{"formula": "α-cristobalite SiO2(101) surface with 4.9 single silanol groups per nm²", "case": "band of the Si-O stretch of O bonded to Si and Zr (mixed with the Zr-O stretch of O bonded to Si and Zr; one mode per cell) at the reacting site after the step O-SiMe3* + ZrCl4 → O-ZrCl3* + SiMe3Cl (earlier: SiMe3(NMe2) binds at O-H and loses NMe2 as HNMe2), in-plane cell area of 1.6 nm²", "xc": "DFT-PBEsol", "remark": "not checked against measurements; the product may have lower forms; rough, from few k-points", "absolute IR intensity A per cell (E ∥ surface, both directions summed) [km/mol]": 200}
{"formula": "CH3C(CH)N(ads) → CH3CN(ads) + CH(ads) on NiSi(010) (Ni–Si termination, axis order b < a < c)", "xc": "rev-vdW-DF2", "remark": "this method missed its lab check; the barrier may be too low, as DFT didn't follow the whole path", "activation energy (Ea) relative to the adsorbed reactant state [eV]": 1.28}
{"formula": "initially clean buckled-dimer Si(100)-p(2×2) with 10.2 Cl atoms added per nm²", "case": "one impact of a neutral 15 eV Ar atom, straight down the normal, aimed 1.55 Å off the Cl atom sitting 0.7 Å below the top and 1.81 Å off the Cl atom sitting 1.9 Å below the top, slab at 0 K, at the point of strongest force on the projectile", "xc": "RPBE on r²SCAN geometries", "remark": "not checked against measurements; one trajectory, not a mean", "potential energy referenced to the undisturbed surface and a distant projectile [eV]": 4.17}
{"formula": "C2H5 on O-precovered Mo(110) (10.7 O/nm²)", "case": "in-plane cell area 1.12 nm²", "xc": "rev-vdW-DF2", "remark": "the layer has a lower arrangement that the search missed", "Bader net charge Q_ads [e]": -0.30, "work function shift upon adsorption [eV]": -0.39, "highest harmonic vibrational frequency of the adsorbate [cm⁻¹]": 2997}
{"formula": "the reaction WH2Cp2(g) + 20 O3(g) → W(s) + 10 CO2(g) + 6 H2(g) + 20 O2(g)", "xc": "ωB97M(2) with measured sublimation enthalpies", "remark": "the same calculation in ωB97M-V missed its lab check", "heat of reaction at 298 K (ΔH) [eV]": -79.35}
{"formula": "Pd_Co in CoSi(100) (Co/Si-terminated, site depth 4.3 Å)", "xc": "r²SCAN+rVV10 on rescaled rev-vdW-DF2 geometries", "remark": "the same calculation in rev-vdW-DF2 missed its lab check on pure metals; the slab may have a lower magnetic state; the clean slab may be magnetic", "Pd_Co defect formation energy (μ_Pd from solid Pd, μ_Co from ferromagnetic bulk Co) [eV]": 0.70}
{"formula": "4H-carborundum", "case": "vanadium dopant on a silicon site paired with the fluorine interstitial, 4H polytype, charge -1, spin 1/2, on the hexagonal site of Si, about Cs symmetry, nucleus: Si with 1 F at 1.88 Å and 4 C at 1.91 to 1.94 Å, 3.08 Å from the atom with the most spin, mean of 2 alike", "xc": "DFT-HSE06", "remark": "a mean over unlike nuclei or directions; the isotropic part lacks core polarization", "isotropic ²⁹Si hyperfine parameter A_iso [MHz]": -24.3, "anisotropic part b of the silicon-29 hyperfine interaction (where A∥ = a + 2b) [MHz]": -1.84}
{"formula": "dissociation of adsorbed H2O2 to adsorbed OOH and H on Rh(111) with 1.9 preadsorbed acetylacetonate ligands per nm²", "case": "1.57 nm² cell, acac: acetylacetonate", "xc": "harmonic transition-state theory on r²SCAN+rVV10//rev-vdW-DF2", "remark": "the same calculation in rev-vdW-DF2 missed its lab check on clean surfaces' barriers; any barrier to entering the layer is left out; only an estimate, as no saddle converged; the slab's lower magnetic state isn't used; may be too fast, as any rise to the separated fragments isn't counted; a reactant or product has no intact minimum; further bonds break past the saddle", "log10(reaction probability per collision from the gas) at 300 °C, site blocking by the layer ignored": 0.0}